With PBEsol, we obtain for the (11-20) facet of C1 Hf1 N1 Nb1 (P-6m2, no. 187) (3.7 Å film) a mean distance to the nearest neighbour of 2.043 Å, a distance between the film's outermost nuclei of 2.508 Å and a shortest distance between two atoms of 2.002 Å.

Calculations on Ge1 Hf1 Ni1 (I-4m2, no. 119) (under +2% of biaxial strain in the (001) plane (on the ordered crystal's own axes)) with PBEsol yield a lattice constant a of 4.171 Å and a lattice constant c of 5.703 Å.

Calculations on a neutral Ge vacancy (site 1 of 2) in R8 Ge (R-3) (under +1% of biaxial strain in the (0001) plane, 32-atom cell, from the pure elements) with GFN1-xTB (tight binding) (remark: doubtful: it includes the strain energy of another functional's geometry) yield a defect formation energy of 0.6 eV.

Calculations on the (11-20) facet of Al2 Ga1 N1 P2 (P3m1, no. 156) (7.3 Å film) with HSE03 yield an ionization energy of 6.0 eV.

With PBEsol, we obtain for C5 Ge3 Si8 (P-4, no. 81) a lattice constant a of 4.823 Å and a lattice constant c of 9.428 Å.

With PBE, we obtain for the (11-20) facet of Cl1 Cs6 I1 O2 (P-6m2, no. 187) (8.1 Å film) a mean distance to the nearest neighbour of 2.988 Å, a distance between the film's outermost nuclei of 7.558 Å and a shortest distance between two atoms of 2.733 Å.

Calculations on α-Ta2C (P-3m1, no. 164) with PBE yield a density of states within about 0.2 eV of the Fermi level of 0.228 states/eV per atom and a mean Fermi velocity of 4.641 10⁵ m/s.

With PBEsol, we obtain for the (111) surface of L12 Pd3Fe (Pm-3m) (4.4 Å film) a work function of 5.1 eV.